First-principles data

formula  space group  functional  bulk modulus B [GPa]
MgGeAsP  I212121  PBEsol  62
SnHfGe2O8  No. 35  PET-MAD-S 1.6 (machine-learned potential)  223
LaCuSe2  C2/m  r2SCAN  53
LuAuTe2  R-3m  PBEsol  40
Zn2CdMg2Te5  No. 44  PET-OMat-S (machine-learned potential)  37
LaPdGeP  P4/nmm  MACE-MPA-0 (machine-learned potential)  80
GaPt2CaSr  No. 44  SevenNet-0 (machine-learned potential)  74
CdCa4  No. 87  PBEsol  22